Formula & Space group & Theory & Result \\
\hline
Hf$_2$Au$_3$Ag & P4mm, tetragonal & PET-OMat-S (machine-learned potential) & frequency of the lowest Γ-point optical mode (negative values denote imaginary frequencies) 60.89 cm⁻¹ \\
Na$_2$TlInF$_6$ & R3, rhombohedral & MS0 & conduction-band effective mass 0.81 m_e \\